Simulation summary

r²SCAN predicts that 3R-GaAgO2 has an energy of formation of -1.41 eV per atom.
r²SCAN gives Ti3SiO in Cmcm an energy of formation of -1.60 eV per atom.
r²SCAN predicts that SrPd6Cu6 in Immm has an energy of formation of -0.23 eV per atom.
r²SCAN predicts that Pd5TlSb3 (palladium thallium antimonide) in Cmcm has an energy of formation of -0.36 eV per atom.
HSE06 predicts that BaSn2O5 in Cmce has an energy of formation of -1.93 eV per atom.
r²SCAN predicts that the Er-Pt-Cu compound ErPtCu4 in R3m has an energy of formation of -0.44 eV per atom.
r²SCAN+rVV10 predicts that La2SiO5 in P2_1/c has an energy of formation of -3.65 eV per atom.
r²SCAN gives Sc3TiO6 (scandium titanium oxide) in Ia-3 an energy of formation of -3.67 eV per atom.
r²SCAN gives CdTa16C8As7 in P-6m2 an energy of formation of -0.60 eV per atom.
r²SCAN+rVV10 gives Tb2FeRuSi2 (terbium iron ruthenium silicide) in P-4m2 an energy of formation of -0.71 eV per atom.
r²SCAN gives the Rh-Zn-Al compound Rh3ZnAl2 in P4/mmm an energy of formation of -0.98 eV per atom.
r²SCAN predicts that Ni3In2O8 (nickel indium oxide) in C2/m has an energy of formation of -1.30 eV per atom.